Calculated properties

HfSnS$_3$Se, 2D slab by r2SCAN => unit-cell parameter a 3.687 Å, b 12.89 Å, mean nearest-neighbour (NN) spacing 2.566 Å, z$_{max}$ − z$_{min}$ of the atomic positions 3.218 Å, avg. distance from Sn to its 6 NNs 2.610 Å, avg. distance from Hf to its 6 NNs 2.590 Å
gallium aluminum nitride (Ga$_2$AlN$_3$) [Cm], point defect $\mathrm{Mg_{Al}}$ (site 2 of 2), 16.7% Mg-doped by PBEsol => unit-cell parameter a 11.64 Å, b 3.174 Å, unit-cell parameter c 7.523 Å, average of the 4 shortest interatomic distances from the doping site 2.044 Å, atomic volume change ΔΩ/Ω$_0$ 1.113 %